Calculated properties

Crystal, Case, Theory, Remark, Result
Ruddlesden-Popper Sr3Zr2O7, "(001) film at 0% biaxial strain, space group Cmc21", r²SCAN+rVV10, not checked against measurements, effective coordination number (ECoN) of Zr 6; maximum deviation of zirconium from its ideal crystallographic position 0.07 Å; maximum deviation of oxygen from its ideal crystallographic position 0.46 Å
a-SiO2 with an OH site density of 4.1 sites/nm², "tetraisopropoxohafnium adsorbed on a full inhibitor layer of acetic acid (bound by AcOH + OH* → C2H3O2* + H2O; 3.4 per nm²), 1.45 nm² periodic slab model", optB88-vdW//r²SCAN+rVV10, not checked against measurements; one patch of a glass that a learned potential made; the slab has a lower form, non-dissociative adsorption energy (negative if bound) -1.94 eV